Within DFT-r2SCAN, an In atom (with a share of the trapped electrons; neighbours O at 2.24, 2.25, 2.44 and 2.63 Å; nearest metal Ga at 3.15 Å; 3.74 Å from the defect) at an O vacancy holding one H (charge -1; as H on metal; the missing O was bonded to 2 In and 1 Ga; nearest metals Ga at 1.7 Å, In at 2.6 Å, Ga at 3.2 Å, Zn at 3.3 Å and In at 3.5 Å) in a-InGaZnO4 at a low density of 4.75 g/cm³ (remark: such values missed their lab check, which had only other elements; a learned potential made the glass; it may ionize in a larger cell; metals trap two of the electrons, and in HSE06 such forms are almost never as stable as charge +1) is found to have a quadrupole coupling C_Q of ¹¹⁵In of 188 MHz and a field-gradient asymmetry η of 0.74.